First-principles data

[r2SCAN+rVV10] olivine-type Mn2SnSe4: isochoric specific heat capacity (298 K) = 0.307 J/(g K)
[DFT (r2SCAN)] Rh2(SeO3)3 (#176): isochoric specific heat capacity (298 K) = 0.442 J/(g K)